Simulation summary

## 4H-silicon carbide, complex formed by a B dopant on a Si site and a vanadium dopant on a Si site, 4H polytype, charge -1, spin 1/2, on the hexagonal site of Si and the quasi-cubic site of Si, about C1 symmetry, nucleus: V with 4 C at 1.95 to 2.02 Å, part of the defect and with the most spin
HSE06 hybrid DFT results
remark: not checked against measurements; the sign means little, as η is near 1
⁵¹V quadrupolar coupling constant: -6.24 MHz
electric field gradient asymmetry parameter: 0.91

## rutile germanium dioxide [P4_2/mnm, tetragonal], vanadium dopant on a Ge site, charge -1, spin 1, about D2h symmetry, nucleus: V with 6 O at 1.97 Å, part of the defect and with the most spin
HSE06 hybrid DFT results
remark: not checked against measurements
⁵¹V quadrupolar coupling constant: 10.1 MHz
electric field gradient asymmetry parameter: 0.09

## rutile (titanium dioxide), vanadium dopant on a Ti site, charge -1, spin 1, about D2h symmetry, nucleus: V with 6 O at 2.00 to 2.01 Å, part of the defect and with the most spin
HSE06 hybrid DFT results
remark: not checked against measurements
⁵¹V quadrupolar coupling constant: 7.76 MHz
electric field gradient asymmetry parameter: 0.09